{"compound": "Mg5Rh6Sn(010)", "space_group": "Cmmm", "system": "13.1 Å film", "method": "r2SCAN meta-GGA", "work function [eV]": 4.3}
{"compound": "TaW2SnS8", "system": "neutral S vacancy (next to 1 Ta and 2 W) in a sheet, 36-atom cell", "method": "HSE06 hybrid DFT", "work function [eV]": 6.2}
{"compound": "PtPd(11-20)", "space_group": "P-6m2", "system": "12.2 Å film", "method": "HLE17", "work function [eV]": 5.7}
{"compound": "Ru2Ni(001)", "space_group": "Cmcm", "system": "10.5 Å film", "method": "DFT (PBEsol)", "work function [eV]": 5.2}